amorphous SiO2 with a free OH density of 1.4 nm⁻², etch step (*O)3SiF + HCl(g) → (*O)2SiClF + *OH (HCl breaking the Si-O back bond), attack on the 1.65 Å bond of the Si with pre-reaction bonds to F (1.58 Å) and O (1.63, 1.63, 1.65 Å), in a cell of 1.45 nm²; transition-state theory on HSE06-D3(BJ)//r2SCAN+rVV10 with a ωB97M-V cluster correction (remark: r2SCAN+rVV10 missed its lab check on barriers; one patch of a glass that a learned potential made; one site of one small amorphous model; other bonds change too; the surface is metastable, as it has a lower form); log10 of the rate of passage through the TS in s⁻¹ per free site from the gas-phase reactant at 1 Torr and 25 °C -16.4; log10 of the rate of passage through the TS in s⁻¹ per free site from the gas-phase reactant at 1 Torr and 250 °C -8.4; log10 of the rate of passage through the TS in s⁻¹ per free site from the gas-phase reactant at 1 Torr and 600 °C -4.1; log10(k/s⁻¹) for barrier crossing from the adsorbed state at 25 °C -12.5; log10(k/s⁻¹) for barrier crossing from the adsorbed state at 250 °C -1.9; log10(k/s⁻¹) for barrier crossing from the adsorbed state at 600 °C 3.7
Si(100)-(2×1), with one H on each dimer atom, etch step (*Si)2(*SiH)SiF + HF(g) → (*Si)2SiF2 + *SiH2 (HF breaking the Si-Si dimer bond; biaxially strained by -2%), 1.14 nm² cell; transition-state theory on ωB97M-V//r2SCAN+rVV10 with a CCSD(T) cluster correction (remark: r2SCAN+rVV10 missed its lab check on barriers); lg(r/s⁻¹) per free surface site at 25 °C, starting from the gas at a pressure of 1 Torr -19.9; lg(r/s⁻¹) per free surface site at 250 °C, starting from the gas at a pressure of 1 Torr -10.0; lg(r/s⁻¹) per free surface site at 600 °C, starting from the gas at a pressure of 1 Torr -4.6; log10(k/s⁻¹) from the adsorbed state at 25 °C -15.5; log10(k/s⁻¹) from the adsorbed state at 250 °C -3.5; log10(k/s⁻¹) from the adsorbed state at 600 °C 2.9